Bi2SnO5 (Pnma) | DFT-HSE06 | calculated electronic band gap 2.4 eV
F3 Ga1 H6 N2 (C2/m) | DFT-HSE06 | calculated electronic band gap 7.4 eV